Simulation summary

When gaseous OsOF3 (name: trifluorooxoosmium) is calculated with ωB97X-D3(BJ), the least positive Hirshfeld spin population of any fluorine atom is 0.02 and the highest F Hirshfeld spin population is 0.12.

We ran ωB97X-D3(BJ) on gaseous RuHF3⁻ (quartet, anion of: trifluorohydridoruthenium) and found that its least positive Hirshfeld spin population of any fluorine atom is 0.13 and its highest F Hirshfeld spin population is 0.14.

When gaseous IrMeF3 (name: trifluoro(methyl)iridium) is calculated with ωB97X-D3(BJ) (remark: a ground state's spin is unsure), the least positive Hirshfeld spin population of any fluorine atom is 0.22 and the highest F Hirshfeld spin population is 0.25.